{"compound": "AuZn2Ga", "space_group": "P2_1/m, no. 11", "method": "r2SCAN", "unscreened intraband plasma energy [eV]": 7.14, "lowest principal unscreened plasma frequency [eV]": 6.55, "lowest plasmon energy [eV]": 12.92, "−Re(ε)/Im(ε) at a wavelength of 633 nm": 0.53, "percentage of solar radiation absorbed by an opaque slab [%]": 26, "luminous transmittance T_lum for a 10 nm thin film [%]": 15}
{"compound": "MgFe2SbO6", "space_group": "P1, no. 1", "method": "r2SCAN+U", "atomic volume [A^3/atom]": 10.8}